DFT results

Ca₃Ni₃Ga₈ [P1̄, triclinic], silicon atom occupying a gallium lattice site (7-fold site), 1 in 16 by r2SCAN+rVV10 => substitutional energy 0.15 eV
BaH₅O₃Br [P4/nmm, tetragonal], nitrogen atom occupying an oxygen lattice site (1-fold site), 1 in 12 by r2SCAN+D3(BJ)-ATM => substitutional energy 4.77 eV